First-principles data

* reaction Ti(CH3)Cl3* → Ti(CH2)Cl3* + H* on Al-terminated γ-TiAl(110) precovered with 3.7 CH3CH(CH2)CH3 per nm², surface cell area 1.37 nm²: harmonic transition-state theory on rev-vdW-DF2 (remark: this method missed its lab check on clean surfaces' barriers; the barrier may be too high, as the path starts above the reactants' lowest state; the surface itself rearranges; the layer rearranges into a higher form than its reference, and a lower one may exist; may include a further rebuilding of the surface; any barrier to entering the layer is left out; may be too fast, as any rise to the separated fragments isn't counted) log10 of the reaction probability per collision from the gas (300 °C, if the layer doesn't block it) -6.7
* Ni(EtCp)2 adsorbed on Ni/Si-terminated NiSi(010) (axes b < a < c): detailed balance with unit sticking on r2SCAN+rVV10//rev-vdW-DF2 (remark: the same calculation in rev-vdW-DF2 missed its lab check on binding energies) log10 of the desorption rate constant in s⁻¹ (200 °C) -4.0, log10 of the desorption rate constant in s⁻¹ (300 °C) 0.3, log10 of the desorption rate constant in s⁻¹ (400 °C) 3.3
* bare (0001)-oriented α-Al₂O₃ substrate, ordered monolayer of the carboxylic acid C7H5F9O2 (R-COOH → RCOO* + H*, R = 1H,1H,2H,2H-perfluorohexyl, H* on a surface anion), molecules packed at 2.56 per nm², 1 to a cell: BEEF-vdW on rev-vdW-DF2 geometries (remark: this kind of calculation missed its lab check; such changes were mostly too negative; includes a rearrangement of the surface) change in work function on coating (the step in the vacuum level, with no band bending) -0.60 eV
* beta-Si₃N₄ (0001) (clean surface), surface N atom (bonded to 2 Si, and to Al of the adsorbate; 0.3 Å below the adsorbate-free surface's top heavy atom) beside intact adsorbed AlMe2(OiPr), 0.67 nm⁻² coverage: PBEsol ΔSCF on r2SCAN+rVV10 geometries (remark: its lab check passed, but had no case like this; the surface is metastable, as it has a lower form; at best metastable, as a reacted form is lower) core-level N 1s binding energy (from the vacuum level of the adsorbate-free surface, calibrated to one measured line) 402.93 eV, core-level N 1s binding-energy shift (relative to the substrate's own line) 0.12 eV
* Ti-doped 3C-SiC (F-43m) with 6.25% of the Si sites substituted (3.0×10²¹ cm⁻³), periodic neutral impurities, r2SCAN lattice of the undoped host, spin-orbit coupling neglected: TASK on r2SCAN geometries (remark: not checked against measurements) shift of the valence band edge on doping (aligned at the host's cores) -0.216 eV, spectral weight kept by the valence band edge 92 %, share of the valence band edge on Ti 4.4 %, shift of the conduction band edge on doping (aligned at the host's cores) 0.014 eV, spectral weight kept by the conduction band edge 84 %, share of the conduction band edge on Ti 12 %
* monoclinic HfO₂, Nb replacing Hf complexed with Al replacing Hf, most favourable atomic arrangement for each defect charge: DD-r2SCAN (remark: the pair may not be bound; the supercell may bias an open shell's anisotropy; not checked against measurements) slope of the formation energy with tensile biaxial strain in the (001) plane (charge -2, Fermi level at the valence band top) 102 meV/%, slope of the formation energy with tensile strain under uniaxial stress along [100] (charge -2, Fermi level at the valence band top) -94 meV/%
* cubic Sc₂O₃, Sc vacancy, at the Sc site with 6 O neighbors (average distance 2.12 Å), spin moment 1 μB in the -2 charge state and 0 μB in the -3 charge state: HISS (remark: one charge is never the lowest (negative U); such values missed their lab check) emission width at 0 K (electron capture at charge -2) 0.68 eV
* the reaction MoOBr* → MoBr* + O* on Si-terminated Mo5Si3(110): harmonic transition-state theory on r2SCAN+rVV10//rev-vdW-DF2 (remark: the same calculation in rev-vdW-DF2 missed its lab check on barriers; the saddle has no imaginary mode on a rigid slab) log10 of the forward rate constant in s⁻¹ (200 °C) 8.9, log10 of the forward rate constant in s⁻¹ (300 °C) 9.6, log10 of the forward rate constant in s⁻¹ (400 °C) 10.1, log10 of the backward rate constant in s⁻¹ (300 °C, per site at unit coverages) 8.1
* C(001)-(2×1):H, reaction NH2(g) + H* → NH3(g) (abstraction by a radical) at a surface C atom, 1.01 nm² surface cell: transition-state theory on RPBE//r2SCAN+rVV10 (remark: r2SCAN+rVV10 missed its lab check on barriers) log10 of the rate of crossing the barrier in s⁻¹ (from the gas at 1 Torr, per free site, 700 °C) 2.4, log10 of the rate of crossing the barrier in s⁻¹ (from the gas at 1 Torr, per free site, 900 °C) 2.7, log10 of the rate of crossing the barrier in s⁻¹ (from the gas at 1 Torr, per free site, 1100 °C) 3.0
* interstitial C near the interface of SiO2 on 4H-SiC(1-100), 0.6 Å into the amorphous SiO2 from interface 2, bonded to 1 O + 1 Si at charge +2, bonded to 3 Si at charge -2: HSE (remark: one site in one model; one charge is only metastable; this method missed its lab check) transition level above valence band of 4H-SiC (+2/+1) -0.30 eV, transition level below conduction band of 4H-SiC (+2/+1) 3.43 eV, transition level above valence band of amorphous SiO2 (+2/+1) 2.18 eV, transition level below conduction band of amorphous SiO2 (+2/+1) 5.29 eV
* AlNi₃ (Pm-3m, no. 221), Ni lattice sites left vacant at random, 5.8 per 100 lattice sites, i.e. 8% of the Ni sublattice, ferromagnetic initialization: GGA-PBEsol typical distance from Al to the nearest Al 3.41 Å, typical distance from Al to the nearest Ni 2.44 Å, typical distance from Ni to the nearest Ni 2.45 Å
* gaseous P(NEt2)2(OH), name: bis(diethylamino)(hydroxy)phosphine: r2SCAN-D4//ωB97X-D3(BJ) (remark: not checked against measurements) vertical ionization energy 6.95 eV, adiabatic ionization energy 6.69 eV
* GaAs, Ga vacancy complexed with Sn replacing Ga, M_tot = 2 μ_B at q = 0, M_tot = 1 μ_B at q = -1: DD-r2SCAN (remark: such values missed their lab check) emission width at 0 K (hole capture at charge -1) 0.08 eV
* AlSb (F-43m, no. 216), [100] tensile deformation with full transverse and shear relaxation: r²SCAN transverse strain (along [010], at 30% tensile strain) -5.6 %, transverse strain (along [010], at 32.5% tensile strain) -6.5 %, transverse strain (along [010], at 33.8% tensile strain) -6.8 %, transverse strain (along [010], at 35% tensile strain) -7.8 %
* ordered Ga₀.₈₇₅Al₀.₁₂₅As (F-43m, no. 216), Pb replacing Ga, ordered alloy, Wyckoff position 4a, coordinated by 4 As at an average distance of 2.46 Å: r2SCAN with HSE06 band edges (remark: spin-orbit coupling matters here, and is left out; this method missed its lab check) transition level above valence band (+1/0) 1.27 eV, transition level below conduction band (+1/0) 0.21 eV
* AlAs, Te replacing As complexed with Si replacing Al, charge 0, C3v symmetry, local vibrational mode: the 2nd highest of 3, mostly of atoms other than the defect's Si, 2-fold degenerate, in a phonon gap: r²SCAN (remark: its lab check passed, but had no case like this) isotope shift of the harmonic wavenumber (³⁰Si in place of ²⁸Si at the defect's Si) -0.6 cm-1